Calculated properties

Task: estimate the r2SCAN+D3(BJ) result for Bi substituting for Sn in ZrSnTe4 (P-3m1) (1 in 4).
Answer: substitution energy 0.45 eV

Q: What does PBE give for Co(001) surface (Fd-3m, No. 227) (4.3 Å slab)?
A: The net magnetic moment is 1.83 μB/atom.

Q: What does PBE give for CdMn<sub>3</sub>Te<sub>4</sub>(10-10) surface (P-3m1, No. 164) (11.0 Å slab) (remark: not the ground state)?
A: The mean distance to the nearest neighbour is 2.832 Å, the distance between the film's outermost nuclei is 9.902 Å and the shortest distance between two atoms is 2.768 Å.

Q: What does MACE-MPA-0+D3(BJ) (machine-learned potential) give for an isolated sheet of gamma-GaSe (1 ML)?
A: The formation energy is -0.54 eV/atom.

Q: What does LDA+SOC give for In<sub>2</sub>Te<sub>5</sub> (I4/m, No. 87)?
A: The mean electron effective mass is 0.30 m_e.

Task: estimate the PBE result for S-site As (site 1 of 5) in Hf<sub>3</sub>S<sub>5</sub>Se (P3m1, No. 156) (on 1 of 20 sublattice sites) (remark: doubtful: it includes the strain energy of another functional's geometry).
Answer: substitution energy 2.50 eV

Task: estimate the PBE result for WMo<sub>6</sub>C<sub>7</sub> (P-6m2, No. 187) (remark: doubtful: it includes the strain energy of another functional's geometry).
Answer: formation energy -0.20 eV/atom

Q: What does r2SCAN give for LuNi<sub>2</sub>B<sub>2</sub>C(100) surface (I4/mmm, No. 139) (6.9 Å slab) (remark: doubtful: it includes the strain energy of another functional's geometry)?
A: The surface energy is 2.48 J/m2.